formula & symmetry & theory & remark & average electron effective mass [m₀] \\
\hline
ordered ZnGeP1.5As0.5 & No. 5 & HSE06 & doubtful & 0.35 \\
Sr3PCl3 & No. 221 & r2SCAN & - & 0.44 \\
LiBiCl6 & No. 149 & r2SCAN & doubtful & 0.47 \\
AgHg2AlSe4 & No. 121 & HSE06 & - & 0.09 \\
SrSc2HfO6 & No. 146 & r2SCAN & doubtful & 1.93 \\
BaSb2O6 & C2/m & HISS & - & 0.45 \\
MgZn5Se6 & Pmm2 & r2SCAN & - & 0.14 \\
ScGaAl2N4 & P-42m & PBEsol & - & 0.31 \\
SrCaAg4S4 & C2/m & r2SCAN & - & 0.20 \\
MgBe2HgTe4 & P-42m & LDA & doubtful & 0.12 \\
BeMgSi2P4 & No. 82 & HSE06 & - & 0.36 \\
Mg2Cd2Zn2Te5Se & No. 6 & r2SCAN & - & 0.14 \\
Sn2TiO4 & P-3m1 & LDA & doubtful & 1.17 \\
PbCd5S6 & No. 146 & mBJ & - & 0.36 \\
chalcopyrite LiGaSe2 & - & WC & - & 0.23 \\
ordered Ba0.75Ca0.25Se & No. 123 & TASK & - & 0.45 \\